## V_Si near the polar-face nitrided SiO2–4H-SiC interface, 1.3 Å into the 4H-SiC from interface 2, the C face, (000-1), of 4H-SiC against nitrided SiO2, at a site bonded to 2 C + 2 N
TASK results
remark: one site in one model; includes a wider rearrangement of the stack; the same calculation in HSE06 missed its lab check
thermodynamic charge-state transition energy (0/-1) measured from the valence band top of 4H-SiC: 1.89 eV
thermodynamic charge-state transition energy (-1/-2) measured from the valence band top of 4H-SiC: 2.74 eV
thermodynamic charge-state transition energy (-2/-3) measured from the valence band top of 4H-SiC: 2.84 eV